Simulation summary

Pbcn TiO2 (100) slab model (α-PbO2 prototype, 5 cation layers, no substrate), pristine surface, indexed using lattice parameters 4.5, 5.5 and 4.9 Å by HSE06 on r2SCAN+rVV10 geometries (remark: not checked against measurements; these methods wrongly put other TiO2 phases below rutile) -> energy relative to the bulk rutile (P42/mnm) phase 424.5 meV per cation, energy of the crystal that it was cut from relative to the bulk rutile (P42/mnm) phase -6.7 meV per cation